First-principles data

partially F-terminated AlN(0001) (three F to every four top Al atoms), O atom (bonded to C) of intact adsorbed CO, coverage 1.00 per nm² by r2SCAN on r2SCAN+rVV10 geometries (remark: the slab has an unscreened polarization field; a bond of the surface opens; less sure, as electrons probably drifted into a level that the hole pulls down) => Bader charge of O (with the core hole, counting its charge) -0.58 e, adsorbate's gain of Bader electrons with the core hole (which overstates the charge transfer) 0.43
polar orthorhombic HfO2 (Pca21, orthorhombic), Ti atom occupying a Hf lattice site (Ti(Hf)), charge +2, spin 1, about C1 symmetry, nucleus: Ti with 7 O at 1.91 to 2.25 Å, part of the defect, 2.25 Å from the atom with the most spin by r2SCAN on HSE06 geometries (remark: transition-metal guests' couplings missed their lab check; a lower, rearranged state exists; much of the isotropic part may be the PAW potential's error; the electron may be partly the host's own; the orbital term is left out, and may be large; in a test radical the isotropic part was over 25% off the all-electron value) => isotropic ⁴⁷Ti hyperfine coupling a 4.77 MHz
MoO2I2* + B* → MoO2I* + BI* over Mo(110) at an B precoverage of 23.2 per nm², 1.12 nm² cell by harmonic transition-state theory on rev-vdW-DF2 (remark: this method missed its lab check on clean surfaces' barriers; the path may rise further; only an estimate, as no saddle converged; may be too fast, as any rise to the separated fragments isn't counted) => log10 of the forward rate constant in s⁻¹ (200 °C, per site at unit coverages) 4.7, log10 of the forward rate constant in s⁻¹ (300 °C, per site at unit coverages) 6.0, log10 of the forward rate constant in s⁻¹ (400 °C, per site at unit coverages) 7.0
4H-SiC (P63mc, hexagonal), complex formed by an Al atom occupying a Si lattice site and the Si vacancy (Al(Si)–V(Si)), on the hexagonal site of Si and the quasi-cubic site of Si, net spin 2 μB at charge -1 and 3 μB at charge -2 by DD-r2SCAN (remark: the same atoms are lower as another defect; the spin is unsure; may be a broken-symmetry spin state; the pair isn't bound at some charges; such barriers missed their lab check, and real ones can be far lower) => classical capture barrier from the configuration-coordinate curves (electron capture at charge -1) 2.05 eV, Marcus capture barrier (electron capture at charge -1) 1.93 eV
zeta-Nb2O5, Br atom occupying an O lattice site (Br(O)), on the 4e site with 2 Nb neighbours at a mean 1.93 Å by r2SCAN with HSE06 band edges (remark: an unsure finite-size correction; the host's gap is unsure; this method missed its lab check) => transition level above valence band (+7/+1) 1.22 eV, transition level below conduction band (+7/+1) 2.84 eV
zinc-blende GaAs (F-43m), B on Ga's site next to Mg on Ga's site, charge -1, Cs symmetry, local vibrational mode: the 4th highest of 6 by DFT-r2SCAN => harmonic wavenumber 331 cm-1, harmonic wavenumber (²⁶Mg in place of ²⁴Mg at the defect's Mg) 321 cm-1
β-Si3N4(0001) terminated with 6.0 NH2 and 6.0 NH per nm², at an adsorbed HF coverage of 0.7 per nm², reaction HF(g) → HF(surface, split or whole), 1.50 nm² cell by RPBE//r2SCAN+rVV10 (remark: not checked against measurements) => mean reaction energy (from zero up to this coverage) -1.12 eV
the gas-phase abstraction Ru(PhEt)(chd) + F → Ru(cyclo[C(CH2CH2)CHCHCHCHCH])(chd) + HF, PhEt: ethylbenzene, chd: 1,3-cyclohexadiene by transition-state theory with Eckart tunneling on r2SCAN-D4//ωB97X-D3(BJ) (remark: not checked against measurements; in ωB97M-V at 300 °C it's limited by collisions, so only an upper bound; overstated, as the saddle lies below the reactants) => log10 of the rate constant in cm³ molecule⁻¹ s⁻¹ (100 °C, high-pressure limit) -9.3, log10 of the rate constant in cm³ molecule⁻¹ s⁻¹ (200 °C, high-pressure limit) -9.2, log10 of the rate constant in cm³ molecule⁻¹ s⁻¹ (300 °C, high-pressure limit) -9.2, log10 of the rate constant in cm³ molecule⁻¹ s⁻¹ (400 °C, high-pressure limit) -9.2